{"compound": "hydrogen-containing amorphous carbon (36 at.% H, cell formula C96H54)", "system": "one Ar atom", "method": "transition-state theory on r²SCAN+rVV10", "remark": "not checked against measurements; the glass is a bond-switching model; uncertain by an order of magnitude or more; a real film may be far more permeable", "lg P at 25 °C (permeability P in mol/(m·s·Pa), dilute permeant, median over 5 cells)": -49.2, "lg P at 200 °C (permeability P in mol/(m·s·Pa), dilute permeant, median over 5 cells)": -36.2, "lg P at 400 °C (permeability P in mol/(m·s·Pa), dilute permeant, median over 5 cells)": -29.5}